First-principles data

We ran DFT-HSE06 on wurtzite AlN co-doped with Ga (4.17% of cation sites) and La (4.17% of cation sites) (fully relaxed, single Al44Ga2La2N48 SQS) and found that its c-axis longitudinal speed of sound under open-circuit conditions is 10.26 km s⁻¹.
We ran DFT-PBEsol on wurtzite AlN co-doped with Zn (25% of cation sites) and Ta (12.5% of cation sites) (fully relaxed, single Al30Zn12Ta6N48 SQS) and found that its c-axis longitudinal speed of sound under open-circuit conditions is 7.47 km s⁻¹.